Computed values

According to r2SCAN meta-GGA, ZrHfAs2S2 (Imm2, #44) has a ⟨q_Bader⟩(Hf) of 2.01 e, a ⟨q_Bader⟩(Zr) of 1.93 e, a ⟨q_Bader⟩(As) of -0.82 e and a ⟨q_Bader⟩(S) of -1.15 e.

According to r2SCAN meta-GGA, Ga3Pd7 (C2/m, #12) has a modulus of elasticity in shear of 55.0 GPa, a tensile modulus of 149 GPa, a Poisson's ratio ν of 0.35, a theoretical density of 10.8 g/cm3, a bulk modulus of elasticity of 167 GPa and a universal anisotropy index (5G_V/G_R + K_V/K_R − 6) of 0.20.

According to r2SCAN meta-GGA, GaMg2SrGe (I4mm, #107) has a calculated VBM–CBM gap of 0.00 eV.

According to r2SCAN meta-GGA, Co5Sc (F-43m, #216) has a reflectance at 450 nm of 61 %, a reflectance at 550 nm of 59 %, a reflectance at 633 nm of 64 % and a reflectance at 650 nm of 64 %.